{"compound": "TiMnCoGe", "space_group": "F4̄3m, #216", "system": "(1 1 0) surface plane, t_film = 6.1 Å", "method": "r2SCAN", "remark": "doubtful", "net magnetization [μ_B/atom]": 0.84}
{"compound": "UIr₂Si₂", "space_group": "P4/nmm, #129", "system": "(1 0 0) surface plane, t_film = 8.1 Å", "method": "TASK", "remark": "not the ground state", "net magnetization [μ_B/atom]": 0.47}
{"compound": "BaSr₃Cu₂Si₄O₁₄", "space_group": "Cm, #8", "method": "r2SCAN0", "net magnetization [μ_B/atom]": 0.08}
{"compound": "CoNi3Cu3", "space_group": "Imm2", "method": "PBEsol", "net magnetization [μ_B/atom]": 0.38}
{"compound": "MgCuSiO₄", "space_group": "Imma, #74", "method": "PBEsol", "net magnetization [μ_B/atom]": 0.14}
{"compound": "U₂Ir₂Sn", "space_group": "P4/mbm, #127", "system": "(1 0 0) surface plane, t_film = 11.4 Å", "method": "r2SCAN", "net magnetization [μ_B/atom]": 0.84}
{"compound": "PaCl₄", "space_group": "I4₁/amd, #141", "system": "(0 0 1) surface plane, t_film = 5.6 Å", "method": "PBEsol", "net magnetization [μ_B/atom]": 0.20}
{"compound": "CrAl₄", "system": "film with its surfaces parallel to the (101) planes, thickness ≈ 12 Å, indexed as {215} in the underlying tetragonal cell, In substituted for the outermost Al", "method": "HSE06", "net magnetization [μ_B/atom]": 0.58}
{"compound": "MnSe", "space_group": "P6₃/mmc, #194", "system": "(112̄0) surface plane, t_film = 3.8 Å", "method": "HSE06", "remark": "not the ground state", "net magnetization [μ_B/atom]": 2.50}
{"compound": "IrNi₅", "space_group": "C2/m, #12", "method": "r2SCAN", "net magnetization [μ_B/atom]": 0.80}
{"compound": "Fe₅CoNi₄", "space_group": "P4/mmm, #123", "system": "(1 1 0) surface plane, t_film = 3.5 Å", "method": "r2SCAN", "net magnetization [μ_B/atom]": 2.03}
{"compound": "FeCo₅", "space_group": "Cmmm, #65", "system": "(0 1 0) surface plane, t_film = 21.0 Å", "method": "r2SCAN", "net magnetization [μ_B/atom]": 2.00}
{"compound": "Mg₂Sc₂Co", "space_group": "I4/mmm, #139", "system": "(1 0 1) surface plane, t_film = 12.3 Å", "method": "r2SCAN", "net magnetization [μ_B/atom]": 0.10}
{"compound": "LaCrS₃", "space_group": "Pnma, #62", "system": "(0 1 0) surface plane, t_film = 3.8 Å", "method": "PBEsol", "net magnetization [μ_B/atom]": 0.40}
{"compound": "Mn₂ZnGa", "space_group": "Fm3̄m, #225", "system": "(1 1 0) surface plane, t_film = 8.3 Å", "method": "LDA", "net magnetization [μ_B/atom]": 1.63}
{"compound": "FeCo₇", "space_group": "P6̄m2, #187", "system": "(112̄0) surface plane, t_film = 6.1 Å", "method": "HSE06", "net magnetization [μ_B/atom]": 2.08}